Computed values

180° DW on (110) in tetragonal BaTiO3, with a and b clamped to SrTiO3 by PBEsol (remark: the same calculation in r2SCAN+rVV10 missed its lab check) -> wall width 2ξ of a tanh profile 3.1 Å
180-degree domain wall on (10-10) in R3c-phase LiTaO3, the X wall by PBEsol -> wall width 2ξ of a tanh profile 2.2 Å